Computed values

crystal  symmetry  method  result
Ba3PrRhO6  R-3c  r2SCAN  electron mass m* in the basal (ab) plane 3.4 m_0; electron effective mass along the c axis 1.1 m_0
magnesium carbodiimide (MgCN2)  #166  r2SCAN  electron mass m* in the basal (ab) plane 1.1 m_0; electron effective mass along the c axis 0.77 m_0
Rb2TlPaTe4  #10  r²SCAN+rVV10  conduction-band effective mass along b 3.4 m_0
OsSbTe  #14  r2SCAN  electron effective mass at 3° from the normal to the bc plane 0.95 m_0; effective mass of electrons at an angle of 3° to the crystallographic c axis 1.7 m_0; conduction-band effective mass along b 2.1 m_0
Sr3BiP  #62  r²SCAN+rVV10  conduction-band effective mass along a 0.14 m_0; electron effective mass along the c axis 0.17 m_0; conduction-band effective mass along b 0.19 m_0
C18H14Br4N2O6  #2  r²SCAN+rVV10  effective electron mass at 5° to the a direction 29 m_0; effective mass of electrons at an angle of 6° to the crystallographic c axis 42 m_0
CuPd2O5  C2/c  r2SCAN  m_e* at 2° from [10−1] 1.4 m_0; conduction-band effective mass along b 1.4 m_0; m_e* at 23° from [101] 2.0 m_0
CuFeCr2O7  #1  r²SCAN+U  m_e* at 15° from [1−11] 2.0 m_0; m_e* at 18° from [10−1] 3.7 m_0; effective electron mass at 20° to the b* axis 5.5 m_0
Ho2NiB4O10  P21/c  r²SCAN+U  m_e* at 26° from [101] 46 m_0
LaAtBr2  #11  r²SCAN+rVV10  m_e* at 14° from [101] 20 m_0; m_e* at 10° from [10−1] 24 m_0; conduction-band effective mass along b 44 m_0
FrCmS2  #166  r²SCAN+rVV10  electron mass m* in the basal (ab) plane 0.47 m_0; electron effective mass along the c axis 0.61 m_0
Nd2Ta2O7Cl2  #12  r2SCAN  conduction-band effective mass along b 1.3 m_0; effective mass of electrons at an angle of 4° to the crystallographic c axis 7.6 m_0; electron effective mass at 4° from the normal to the bc plane 24 m_0
rhombohedral chromic chloride  -  r²SCAN+U+rVV10  electron mass m* in the basal (ab) plane 6.8 m_0; electron effective mass along the c axis 4.5 m_0
Ge(BF4)2  #5  r²SCAN+rVV10  effective mass of electrons at an angle of 12° to the crystallographic c axis 1.6 m_0; conduction-band effective mass along b 1.7 m_0; electron effective mass at 12° from the normal to the bc plane 2.7 m_0
holmium aluminium borate (HoAl3(BO3)4)  #155  r2SCAN  electron mass m* in the basal (ab) plane 6.5 m_0; electron effective mass along the c axis 1.4 m_0
Ag2Hg3US6  #12  r²SCAN+rVV10  effective mass of electrons at an angle of 6° to the crystallographic c axis 27 m_0
ferrous niobate (FeNb2O6)  #136  r²SCAN+U  electron mass m* in the basal (ab) plane 2.7 m_0; electron effective mass along the c axis 1.1 m_0
SrLa2WO7  #14  r2SCAN  electron effective mass at 6° from the normal to the bc plane 2.8 m_0; conduction-band effective mass along b 4.0 m_0; effective mass of electrons at an angle of 6° to the crystallographic c axis 4.5 m_0
Sr2CaBiN  P4/mmm  r²SCAN+rVV10  electron mass m* in the basal (ab) plane 0.13 m_0; electron effective mass along the c axis 0.35 m_0
Cs2WSCl5  #107  r²SCAN+U+rVV10  electron mass m* in the basal (ab) plane 6.0 m_0; electron effective mass along the c axis 2.8 m_0
C8H20N4P2S2  P21/c  r²SCAN+rVV10  electron effective mass at 8° from the normal to the ab plane 3.5 m_0; effective electron mass at 8° to the a direction 6.1 m_0; conduction-band effective mass along b 46 m_0
Rb2CoAuO4  #38  r²SCAN+U  conduction-band effective mass along a 7.4 m_0; electron effective mass along the c axis 9.3 m_0; conduction-band effective mass along b 13 m_0
K3Ag3Bi2  #166  r²SCAN+rVV10  electron mass m* in the basal (ab) plane 0.17 m_0; electron effective mass along the c axis 5.2 m_0
LuBiSe3  #160  r²SCAN+rVV10  electron mass m* in the basal (ab) plane 0.27 m_0; electron effective mass along the c axis 0.87 m_0